We ran rev-vdW-DF2 on the band of the bend of OH bonded to two Al (the 2nd highest in wavenumber of 3 such; 2 modes per cell) at the reacting site before the step O-H* + O-HfCl3* → (O)2HfCl2* + HCl (earlier: HfCl4 binds at O-H and loses Cl as HCl) on hydroxyl-covered (0001) face of alpha-Al2O3 with 15.3 bridged OH groups/nm² (lateral cell size 1.4 nm²) (remark: not checked against measurements) and found that its integrated IR absorption intensity per cell, polarised along the surface normal is 56 km/mol.
We ran ωB97M-V//ωB97X-D3(BJ) on the gas-phase ion-pair formation e⁻ + SiCl3(NMe2) → SiCl2(NMe2)⁺ + Cl⁻ + e⁻ (remark: not checked against measurements) and found that its thermochemical onset at 0 K is 7.77 eV.
When V_P in 3C-GaP (energetically preferred configuration in each charge state) is calculated with DD-r2SCAN (remark: not checked against measurements), the algebraically smallest eigenvalue of P_ij, the elastic dipole tensor, in the +1 charge state with E_F at the valence-band edge (positive if the crystal expands) is -7.5 eV, the P_2 (principal elastic dipole components ordered P_1 ≤ P_2 ≤ P_3, positive = expansive), q = +1, E_F = E_VBM is -2.4 eV and the largest principal value of the elastic dipole tensor in charge state +1 with the Fermi level at the VBM (positive for lattice expansion) is -0.7 eV.
We ran B2GP-PLYP-D3(BJ)//ωB97X-D3(BJ) on gaseous CBr3I (name: tribromoiodomethane) and found that its vertical IP is 9.55 eV.
When the reaction NH3* + Cl* → NH2* + HCl* on Si-terminated C54-TiSi2(111) is calculated with harmonic transition-state theory on optB88-vdW//rev-vdW-DF2 (remark: the same calculation in rev-vdW-DF2 missed its lab check on barriers), the log10 of the forward rate constant in site⁻¹ s⁻¹ at 200 °C and unit coverages is 4.1, the log10 of the forward rate constant in site⁻¹ s⁻¹ at 300 °C and unit coverages is 5.6, the log10 of the forward rate constant in site⁻¹ s⁻¹ at 400 °C and unit coverages is 6.7 and the log10 of the backward rate constant in site⁻¹ s⁻¹ at 300 °C and unit coverages is 9.8.
We ran CCSD(T)//ωB97X-D3(BJ) on gas-phase dissociative attachment (e + In(PH3) → PH3 + In⁻) (remark: not checked against measurements; an atom's spin-orbit lowering may be too small) and found that its thermochemical onset at 0 K is -0.27 eV.
When amorphous ZrSiO4 with one added Cu atom (Fermi energy at midgap) is calculated with HSE06 on r2SCAN geometries (remark: not checked against measurements; a learned potential made the glass), the equilibrium charge state is 1 e.
We ran r²SCAN on Mo substituting for Al at the Σ3 (112)[1-10] symmetric tilt grain boundary in RhAl with the CsCl structure (most compressed Al substitutional site, solute coverage 1/0.87 nm⁻²) (remark: not checked against measurements) and found that its impurity segregation energy with respect to a substitutional lattice site in bulk RhAl (negative if bound) is -0.28 eV.
We ran PBE0-D3(BJ)//ωB97X-D3(BJ) on Rh(SiH3)(CO)3⁻ formation from gaseous Rh(SiH3)(CO)4 by electron-induced dipolar dissociation with loss of CO⁺ (remark: not checked against measurements) and found that its thermochemical onset at 0 K is 13.15 eV.
We ran rev-vdW-DF2 on an AlH(CH3)Br adsorbate on γ-phase TiAl(110) with Al termination (remark: this method missed its lab check on binding energies; some starts fell apart, so it may be short-lived) and found that its adsorption Gibbs free energy ΔG_ads(T, p) at T = 200 °C and p = 10 Pa, harmonic approximation is -0.47 eV, its adsorption Gibbs free energy ΔG_ads(T, p) at T = 300 °C and p = 10 Pa, harmonic approximation is -0.19 eV and its adsorption Gibbs free energy ΔG_ads(T, p) at T = 400 °C and p = 10 Pa, harmonic approximation is 0.08 eV.
When the reaction [S]* + SiH2I2 → I* + [S]SiH2I* at a full inhibitor layer of butanethiol (bound by BuSH → C4H9* + S* + ½ H2; 2.7 per nm²) on W(110) (clean surface) (lateral cell area: 1.48 nm²) is calculated with r2SCAN+rVV10 (remark: not checked against measurements), the TS energy relative to separated reactants is 0.07 eV, the ΔE‡ (from the adsorbed state) is 0.66 eV, the E(adsorbed products) − E(separated reactants) is -0.37 eV and the ΔE_rxn (separated reactants → separated products) is 3.40 eV.
We ran HSE on tetragonal IrLaGe (I4_1md) (after r2SCAN structural relaxation) and found that its mean Fermi velocity v_F is 4.78 ×10⁵ m/s.
When C on O's site next to Ge on Si's site in α-quartz SiO2 (P3221) (charge 0, C1 symmetry, local vibrational mode: the only one, an asymmetric Si-C-Ge stretch, in a phonon gap) is calculated with r²SCAN (remark: its lab check passed, but had no case like this), the harmonic isotopic shift Δν relative to ¹²C on ¹³C labeling of the defect's C atom is -28.4 cm^-1.
We ran r²SCAN on the B20 CoSi(001) / 7 atomic planes of Ta-terminated rock-salt TaN(111) / B20 CoSi(001) junction (listed from the bottom up, matched at 5:12:5 surface cells, strained by up to 2.7%, each crystal's close-packed rows turned from the last one's by 7° then 7°) (remark: this method missed its lab check; an idealized interface) and found that its W_a, TaN/overlying CoSi interface is 4.28 J m⁻².
When an In atom (bonded to 5 O; 3.95 Å from the defect) at interstitial H (charge -1; as a hydroxyl; nearest metals Ga at 2.4 Å, Zn at 2.8 Å, In at 2.9 Å, Ga at 3.0 Å and Ga at 3.2 Å) in underdense amorphous InGaZnO4 of density 5.24 g/cm³ is calculated with r²SCAN (remark: such values missed their lab check, which had only other elements; a learned potential made the glass; it may ionize in a larger cell; metals trap two of the electrons, and in HSE06 such forms are almost never as stable as charge +1; includes a lasting rearrangement of the glass), the ¹¹⁵In NMR quadrupolar coupling parameter C_Q is -228 MHz and the EFG tensor asymmetry is 0.39.
We ran LAK on r2SCAN geometries on an O atom (bonded to 2 In and 1 Ga; 3.23 Å from the defect) at an O vacancy holding two H (charge 0; as two H on metals; the missing O was bonded to 4 In; nearest metals In at 2.1 Å, In at 2.2 Å, In at 2.6 Å, In at 2.6 Å and In at 3.3 Å) in amorphous mixed oxide of indium, gallium and zinc in the atomic proportions 4:2:3 (remark: such values missed their lab check; a learned potential made the glass) and found that its C_Q(¹⁷O) is 4.97 MHz.
When one Sn atom on free-standing pristine graphene is calculated with HSE06+rVV10 on r2SCAN+rVV10 geometries (remark: not checked against measurements), the trans-sheet penetration energy barrier measured from the as-landed position is 11.06 eV.
We ran r²SCAN on vacancy-assisted diffusion of substitutional Sn on Si sites in 4H-SiC (path: the lowest for long-range travel within one plane, charge -2) (remark: a rival form or path lies close; the supercell may bias an open shell's anisotropy; not checked against measurements) and found that its minimum eigenvalue of ΔP_ij = P_ij(saddle) − ⟨P_ij(ground state)⟩, averaged over orientations, P being the elastic dipole tensor (positive for expansion) is -15.5 eV, its middle eigenvalue of ΔP = P_saddle − ⟨P_ground state⟩, with ⟨ ⟩ the average over orientations (positive for lattice expansion) is -3.9 eV and its ΔP_max, largest principal elastic dipole of the transition state after subtracting the orientation-averaged ground-state dipole (positive for dilatation of the crystal) is 14.4 eV.
When (0001)-oriented wurtzite Al0.67Sc0.33N between short-circuited titanium-terminated TiN(111) electrodes (8 cation planes thick, ordered alloy with zigzag chains of the rarer cation, rock-salt TiN strained to fit the film, abrupt single-domain model, with 2/3 N added for each outermost cation at its top interface, polarized toward the top interface) is calculated with PBEsol on r2SCAN+rVV10 geometries (remark: not checked against measurements; the electrode is strained by up to 5.6%), the out-of-plane internal field E_int in the film (positive if parallel to the polarization) is 5.8 MV/cm.
When a free-standing (110) film of 7 cation layers cut from polar orthorhombic (Pca21) ZrO2 (polar axis c, bare) is calculated with one-shot HSE06 on r2SCAN+rVV10 orbitals and geometries (remark: not checked against measurements; the k-mesh can miss a band edge), the electron affinity from the bulk band edge for the surface with the higher vacuum level is 1.39 eV and the E_ea relative to the bulk conduction-band edge (face with the lower vacuum energy) is 1.24 eV.
When F-adsorbed TiN(100) (θ = 22.4 F/nm², initially adsorbate-free surface) (lateral cell area of 0.71 nm²) is calculated with r2SCAN+rVV10 (remark: a rebuilt layer, which a real surface needn't reach; the slab may be too thin), the mean q_Bader of added F (bound to 2 Ti, at least one of them > 0.6 Å above the F) is -0.75 e and the mean bonded F–Ti interatomic distance for introduced fluorine (coordinated by 2 Ti, at least one exceeding its height by more than 0.6 Å) is 1.975 Å.
When an O atom (neighbours Ga at 1.90 Å (which has 4 O), Zn at 2.11 Å (4 O), In at 2.25 Å (5 O), In at 2.26 Å (6 O); 2.52 Å from the defect) at an O vacancy holding one H (charge -1; as H on metal; the missing O was bonded to 2 In, 1 Ga and 1 Zn; nearest metals Zn at 1.9 Å, Ga at 2.0 Å, In at 2.1 Å, In at 2.4 Å and Ga at 3.4 Å) in amorphous mixed oxide of indium, gallium and zinc in the atomic proportions 3:1:2 is calculated with LAK on r2SCAN geometries (remark: such values missed their lab check; a learned potential made the glass; it may ionize in a larger cell; metals trap two of the electrons, and in HSE06 such forms are almost never as stable as charge +1), the C_Q(¹⁷O) is 1.38 MHz and the EFG tensor asymmetry is 0.84.
We ran ωB97X-D3(BJ) on an intermediate local minimum on the potential energy surface for the gas-phase addition OsO4 + BH3 → OsH(O)3(BH2O) (singlet state, old and new bonds both present) and found that its entropy difference ΔS vs. free reactants (298 K, 1 bar) is -134.7 J/(mol K), its r(Os–B) for the extra bond linking the two reactants is 2.44 Å, its MBO(Os–B) for the additional bond between reactants 1 and 2 is 0.23 and its Hirshfeld fragment charge (first reactant) is 0.14 e.
We ran ωB97M-V//ωB97X-D3(BJ) on gaseous ZrF4(OH2) (name: aquatetrafluorozirconium) (remark: not checked against measurements; DFT may falsely share the charge between the ion's pieces) and found that its AIE (cation is a loosely bound fragment complex) is 11.81 eV.
When an isolated pair of neutral Ti and As atoms (lowest electronic state found, head-on collision, by centre-of-mass energy) is calculated with scalar-relativistic r2SCAN (remark: not checked against measurements; r2SCAN's free Ti atom has a configuration that isn't the lowest in CCSD(T)), the internuclear separation at closest approach for E = 1 eV is 1.754 Å, the internuclear separation at closest approach for E = 3 eV is 1.676 Å, the internuclear separation at closest approach for E = 10 eV is 1.504 Å, the internuclear separation at closest approach for E = 30 eV is 1.282 Å and the internuclear separation at closest approach for E = 100 eV is 1.016 Å.
We ran transition-state theory with Eckart tunneling on PBE0-D3(BJ)//ωB97X-D3(BJ) on the gas-phase ligand-exchange reaction SiH3N(CH3)2 + BCl3 → SiH2ClN(CH3)2 + BHCl2 (remark: not checked against measurements) and found that its log₁₀ of the rate coefficient in cm³ molecule⁻¹ s⁻¹ at 100 °C in the high-pressure limit is -19.9, its log₁₀ of the rate coefficient in cm³ molecule⁻¹ s⁻¹ at 200 °C in the high-pressure limit is -18.9, its log₁₀ of the rate coefficient in cm³ molecule⁻¹ s⁻¹ at 300 °C in the high-pressure limit is -18.2 and its log₁₀ of the rate coefficient in cm³ molecule⁻¹ s⁻¹ at 400 °C in the high-pressure limit is -17.8.
When InP (F-43m) (in shear on (111) along [1-10], other stresses relaxed) is calculated with GGA-PBEsol (remark: the same calculation in r2SCAN missed its lab check), the ideal shear strength (ISS) taken as the first peak in true stress is 4.65 GPa.
When a near-interface Ga dangling bond backed by three As, HfO2 on GaAs(110) (1.0 Å into the GaAs from interface 2, the lower (110) face of GaAs against HfO2, total charge 0, reaction: Ga• + H2 → Ga-H + H) is calculated with LC-ωPBE (remark: one path at one site in one model; the released atom ends up bonded, not free; not checked against measurements), the barrier for the forward reaction is 0.85 eV, the barrier height for the reverse reaction is 1.23 eV and the ΔE_rxn is -0.38 eV.
We ran B2GP-PLYP-D3(BJ)//ωB97X-D3(BJ) on the electron-impact fragmentation of S(O)H2 gas into the cation S(O)H⁺ and the atomic anion H⁻ (remark: not checked against measurements) and found that its thermochemical onset at 0 K is 11.80 eV.
When ZnO (hexagonal, P63mc) with 2.78% Nb occupancy on the Zn site (1.2×10²¹ cm⁻³) (periodic array of neutral dopants, at the undoped r2SCAN lattice, site symmetry m, no spin-orbit coupling) is calculated with LAK on r2SCAN geometries (remark: not checked against measurements; another form is close in energy, and other methods may prefer it), the M_rms·V_cell for dopant scattering of electrons (q = 0.60 Å⁻¹, states 1.05 eV from E_c) is 23 eV Å³.
We ran DD-RSH-CAM on Er_Al in zinc-blende AlAs (F-43m) (remark: this charge state isn't settled) and found that its shortest Er–As separation, defect charge +2 is 2.79 Å, its off-centre displacement of the Er atom at charge +2 is 0.98 Å, its shortest Er–As separation, defect charge +1 is 2.72 Å, its off-centre displacement of the Er atom at charge +1 is 0.57 Å, its shortest Er–As separation, defect charge 0 is 2.69 Å and its off-centre displacement of the Er atom at charge 0 is 0.15 Å.
When an In atom (neighbours O at 2.09, 2.14, 2.15, 2.24 and 2.27 Å; nearest metal Zn at 2.83 Å; 2.19 Å from the defect) at an O vacancy (charge +1; the missing O was bonded to 1 In, 1 Ga and 2 Zn; nearest metals Zn at 1.8 Å, Ga at 1.9 Å, In at 2.2 Å, Zn at 2.4 Å and In at 3.4 Å) in amorphous mixed oxide of indium, gallium and zinc in the atomic proportions 1:1:2 is calculated with HSE06 on r2SCAN geometries (remark: a learned potential made the glass; it may ionize in a larger cell; this form is never the stable one in HSE06), the s-projected atomic spin population (PAW sphere) is 0.008 electrons, the p contribution to the atom's net spin in its projector augmented-wave (PAW) sphere is 0.012 electrons and the l = 2 spin population in the atom's PAW augmentation sphere is 0.007 electrons.